AuIn2 in Fm-3m
functional: r2SCAN
lattice constant a: 6.575 Å
density: 9.967 g/cm³
mean distance to the nearest neighbour: 2.847 Å
shortest distance from Au to its first shell of neighbours: 2.847 Å
longest distance from Au to its first shell of neighbours: 2.847 Å
measured: a = 6.502 Å (fluorite), density 10.3 g/cm³

Mo3RuN4 in P-3m1
functional: PBEsol
lattice constant a: 2.836 Å
lattice constant c: 11.22 Å
density: 9.453 g/cm³
mean distance to the nearest neighbour: 2.133 Å

HfTe2 in P63mc
functional: r2SCAN+rVV10
lattice constant a: 3.971 Å
lattice constant c: 13.76 Å
density: 7.664 g/cm³
mean distance to the nearest neighbour: 2.882 Å

Ta2Nb2CN in P3m1
functional: r2SCAN
lattice constant a: 3.117 Å
lattice constant c: 9.793 Å
density: 11.57 g/cm³
mean distance to the nearest neighbour: 2.179 Å

Ag4TeS7 in P1, +3.6% biaxial strain in the (001) plane
functional: r2SCAN
lattice constant a: 6.730 Å
lattice constant b: 6.835 Å
lattice constant c: 7.796 Å
density: 4.594 g/cm³
mean distance to the nearest neighbour: 2.321 Å
shortest distance from Te to its first shell of neighbours: 2.354 Å

IrNi4 in I4/m
functional: r2SCAN
lattice constant a: 5.645 Å
lattice constant c: 3.578 Å
density: 12.44 g/cm³
mean distance to the nearest neighbour: 2.499 Å

Zr4Ta in P-1
functional: PBEsol
lattice constant a: 3.454 Å
lattice constant b: 5.781 Å
lattice constant c: 5.784 Å
density: 8.608 g/cm³
mean distance to the nearest neighbour: 2.904 Å
mean distance from Ta to its 8 nearest neighbours: 2.907 Å

Al3N2P in Imm2, +0.8% biaxial strain parallel to (001)
functional: r2SCAN
lattice constant a: 3.349 Å
lattice constant b: 10.16 Å
lattice constant c: 4.639 Å
density: 2.944 g/cm³
mean distance to the nearest neighbour: 1.974 Å
shortest distance from Al to its first shell of neighbours: 1.908 Å

Mn3Rh in Pm-3m
functional: r2SCAN
remark: doubtful: a missing or small moment may come from starting with too little spin, or none
lattice constant a: 3.565 Å
density: 9.814 g/cm³
mean distance to the nearest neighbour: 2.521 Å

InGaZnO4 in R3m, +1% strain applied along the [0001] axis
functional: r2SCAN
lattice constant a: 3.300 Å
lattice constant c: 26.02 Å
density: 6.371 g/cm³
mean distance to the nearest neighbour: 1.986 Å
shortest distance from Ga to its first shell of neighbours: 1.906 Å
longest distance from Ga to its first shell of neighbours: 1.980 Å
measured: InGaZnO4 (amorphous): density 5.9 g/cm³ (film, X-ray reflectivity)

CuO in P42/mmc
functional: r2SCAN
lattice constant a: 2.895 Å
lattice constant c: 5.122 Å
density: 6.153 g/cm³
mean distance to the nearest neighbour: 1.933 Å
shortest distance from Cu to its first shell of neighbours: 1.933 Å
longest distance from Cu to its first shell of neighbours: 1.933 Å
measured: CuO (monoclinic, C2/c): density 6.4 g/cm³ (298 K)

InGaAl4P2As4 in Cm
functional: r2SCAN
lattice constant a: 6.951 Å
lattice constant b: 12.03 Å
lattice constant c: 6.950 Å
density: 3.961 g/cm³
mean distance to the nearest neighbour: 2.413 Å
β of the conventional cell: 109.3 °